Computed values

Calculations on intermetallic Mg8Ag2In [Imm2, no. 44] with DFT (r2SCAN) yield a ⟨V_Bader⟩(Mg) of 9.1 Å³, a ⟨V_Bader⟩(Ag) of 52.4 Å³ and a ⟨V_Bader⟩(In) of 54.4 Å³. With DFT (r2SCAN), we obtain for intermetallic LaMg2Ga4 [Immm, no. 71] an elastic stiffness constant C11 of 139 GPa, an elastic stiffness constant C12 of 24.0 GPa, an elastic stiffness constant C13 of 34.1 GPa, an elastic stiffness constant C22 of 103 GPa, an elastic stiffness constant C23 of 31.0 GPa and an elastic stiffness constant C33 of 139 GPa. With r2SCAN+rVV10, we obtain for Cs5TlCl6 (cesium thallium chloride) [C2/m, no. 12] a Vzz(Tl) of 0.42 ×10²¹ V/m² and a (Vxx − Vyy)/Vzz at the Tl site of 0.66. Calculations on C4H9CaCl2N3O11 [P-1, no. 2] with r2SCAN+rVV10 shifted to the HSE06 gap yield an energy at which direct absorption first reaches 1 per micrometre of 4.95 eV, a calculated absorption edge offset above Eg of 0.02 eV, an energy at which direct absorption first reaches 10 per micrometre of 4.95 eV, an absorption coefficient at 589 nm from direct transitions of 0.00 per μm and an ideal solar conversion efficiency of a 0.5 micron thick PV cell without phonon-assisted absorption of 0.0 %.